Calculated properties

Q: What does PBEsol ΔSCF on HSE06 geometries give for a Hf atom (bonded to 5 O at 1.94 to 2.12 Å; 3.2 Å from the defect's centre; 1.4 Å into the amorphous HfO2 from the interface) at an O vacancy with added 2 H (charge +4; 0.3 Å into the amorphous HfO2 from the interface) in a stack of amorphous HfO2 film on amorphous SiO2 (remark: atoms' shifts narrowly missed their lab check; one small model of the interface; includes a wider rearrangement of the stack; an unsure alignment; the passivant doesn't stay bonded at the defect; the frozen core made Hf's shifts 21% too large in test molecules)?
A: The ΔBE(Hf 4f) vs. the interior mean of defect-free amorphous HfO2 is 1.13 eV, the hafnium 4f chemical shift excluding final-state screening, referred to the average photoemission line inside the amorphous HfO2 film without the defect is 1.02 eV and the ΔBE(Hf 4f), final-state component, w.r.t. avg. BE inside defect-free a-HfO2 is 0.11 eV.